hybrid DFT (HSE06) run on Cu₅Sb in C2/m, point defect Bi_Sb, site fraction 1/6 (remark: doubtful: it includes the strain energy of another functional's geometry) finished: energy of substitution = 0.7 eV
r2SCAN+rVV10 run on ordered Sn₀.₂Si₀.₈ in Imm2, point defect Pb_Sn, site fraction 1/10 finished: energy of substitution = 0.7 eV
DFT-PBEsol run on Sr₂Pd₄P₃ in I-4m2, point defect Te_P (4-fold site), site fraction 1/15 finished: energy of substitution = 0.7 eV
OFR2 run on MgY₄Ga₃ in P4/mmm, point defect Cd_Mg, site fraction 1/4 (remark: doubtful: it includes the strain energy of another functional's geometry) finished: energy of substitution = -0.5 eV
optB88-vdW run on Zr₂PdAl₃ in R-3m, point defect Ti_Zr, site fraction 1/8 (remark: doubtful: it includes the strain energy of another functional's geometry) finished: energy of substitution = 0.5 eV
DFT (r2SCAN) run on L12 PdCu3 in Pm-3m, Mo substituting for Pd, 1 in 8 finished: energy of substitution = 2.4 eV
SevenNet-0 (machine-learned potential) run on ZnSnSb₂ in I-42d, point defect Ta_Sn, site fraction 1/8 finished: energy of substitution = 1.8 eV
GAM run on ordered Sn₀.₂Ge₀.₈S₀.₄Te₀.₆ in Cm, point defect Se_S (3-fold site), site fraction 1/6 (remark: doubtful: it includes the strain energy of another functional's geometry) finished: energy of substitution = -0.6 eV
PET-OMat-S+D3(BJ) (machine-learned potential) run on stannite-type Cu₂ZnGeS₄, point defect Fe_Cu, site fraction 1/10 finished: energy of substitution = 0.5 eV
DFT-PBEsol run on Ni₅Si₂ in P2/m, point defect Au_Ni (11-fold site), site fraction 1/20 finished: energy of substitution = 1.1 eV
DFT (r2SCAN) run on c-Hf₃N₄, point defect Cr_Hf, site fraction 1/12 (remark: doubtful) finished: energy of substitution = 4.4 eV
r2SCAN+D3(BJ) run on Ag₂HgGeS₃Te in Cm, point defect P_Te, site fraction 1/4 (remark: doubtful: it includes the strain energy of another functional's geometry) finished: energy of substitution = 0.8 eV
DFT (LDA) run on PbO₂ in Pnma, point defect Na_Pb, site fraction 1/8 (remark: doubtful: it includes the strain energy of another functional's geometry) finished: energy of substitution = 3.9 eV
r2SCAN+rVV10 run on Th2S3-type Ti₂O₃, point defect Pb_Ti (site 2 of 2), site fraction 1/16 finished: energy of substitution = 8.1 eV
rev-vdW-DF2 run on Ti₅Ge₃ in P6₃/mcm, point defect Cu_Ge, site fraction 1/12 (remark: doubtful: it includes the strain energy of another functional's geometry) finished: energy of substitution = 1.8 eV
PET-OMat-S (machine-learned potential) run on In7GaTe8 in C2, Cd substituting for In (site 5 of 5), 1 in 14 finished: energy of substitution = 0.2 eV
mBEEF run on AgSbS₂ in Pnma, point defect Pb_Sb, site fraction 1/8 (remark: doubtful: it includes the strain energy of another functional's geometry) finished: energy of substitution = 0.1 eV
DFT (r2SCAN) run on Ca₂BiO₄ in I4₁/amd, point defect Mo_Bi, site fraction 1/4 finished: energy of substitution = -5.4 eV
AM05 run on Mo₃Cu₄Al₄ in Cm, point defect Ag_Cu (site 4 of 4), site fraction 1/12 (remark: doubtful: it includes the strain energy of another functional's geometry) finished: energy of substitution = 0.8 eV
OFR2 run on 1T-ZrTe₂, point defect Ti_Zr, site fraction 1/9 (remark: doubtful: it includes the strain energy of another functional's geometry) finished: energy of substitution = 0.7 eV
hybrid DFT (HSE06) run on ordered Cd₀.₇₅Zn₀.₂₅S in P3m1, point defect Mn_Zn (site 1 of 2), site fraction 1/6 (remark: doubtful: it includes the strain energy of another functional's geometry) finished: energy of substitution = -0.6 eV
vdW-DF2 run on Sn₂PtS₂Se₄ in P3m1, point defect Bi_S (next to 3 Pt), site fraction 1/8 finished: energy of substitution = 0.2 eV
MACE-MPA-0 (machine-learned potential) run on rock salt SnSe in Fm-3m, point defect Fe_Sn, site fraction 1/16 finished: energy of substitution = 1.5 eV
hybrid DFT (HSE06) run on Ba₃Ga₂Ge₂ in Immm, point defect Pb_Ga, site fraction 1/10 (remark: doubtful: it includes the strain energy of another functional's geometry) finished: energy of substitution = 0.3 eV
MACE-MPA-0 (machine-learned potential) run on antiperovskite Co₄N, point defect Cl_N, site fraction 1/8 (remark: doubtful: a label or description may not fit the structure that was computed) finished: energy of substitution = 3.0 eV
DFT-PBEsol run on Ca₂In₈Sn in Cmmm, point defect Ga_In (site 3 of 3), site fraction 1/24 finished: energy of substitution = 0.1 eV
hybrid DFT (HSE06) run on ordered Sn₀.₄Ge₀.₂Si₀.₄ in P-1, point defect As_Ge, site fraction 1/6 (remark: doubtful: it includes the strain energy of another functional's geometry) finished: energy of substitution = 0.5 eV
r2SCAN+SOC run on Si₇C₃Ge₄ in P1, point defect Sn_Si (site 6 of 7), site fraction 1/14 (remark: doubtful: it includes the strain energy of another functional's geometry) finished: energy of substitution = 0.5 eV
DFT-PBEsol run on TaW₃Mo₄ in Pmmm, vanadium-on-tungsten substitution (site 2 of 2), site fraction 1/12 finished: energy of substitution = -0.2 eV
hybrid DFT (HSE06) run on Au₃In₃BiSb₂ in P3m1, point defect Ga_Au (next to 4 In and 4 Sb), site fraction 1/12 (remark: doubtful) finished: energy of substitution = 0.8 eV
DFT-PBEsol run on D022 VPt3 in I4/mmm, Si substituting for V, 1 in 8 finished: energy of substitution = 0.7 eV
DFT (r2SCAN) run on LiSbS in P2₁/m, point defect Bi_S, site fraction 1/8 finished: energy of substitution = 3.2 eV